{"compound": "a-InGaZnO4 cooled at a rate of 270 × 10¹² K/s", "system": "O atom (bonded to 2 In and 2 Zn at 1.96 to 2.24 Å), defect-free, melt-quenched sample 4", "method": "HSE06 on r²SCAN geometries", "remark": "such values missed their lab check; a learned potential made the glass", "C_Q(¹⁷O) [MHz]": 2.22}